half-Heusler NbRhSn, uniaxial strain ∥ [111]: +1.5%, transverse dimensions constant / GW (G₀W₀@HSE06) / calculated smallest direct gap: 1.477 eV
RuGe (space group #191) / GGA-PBEsol / electronic density of states near the Fermi level (within about 0.2 eV): 1.202 states/eV per atom
BaPbIn2N2 (space group Imma) / r²SCAN / mass density: 7.455 g/cc / mean nearest-neighbor separation: 2.225 Å / cell parameter a: 5.674 Å / unit-cell parameter b: 5.718 Å / length of lattice vector c: 16.54 Å / average of the 5 shortest interatomic distances from the Pb site: 2.769 Å
InGa5N5As (space group #156) / GGA-PBEsol (remark: without LO-TO splitting) / highest phonon wavenumber at q = 0 (without LO–TO splitting): 654 1/cm